First-principles data

Task: estimate the r2SCANh result for chalcopyrite MgSnAs₂ in I-42d.
Answer: static relative permittivity 11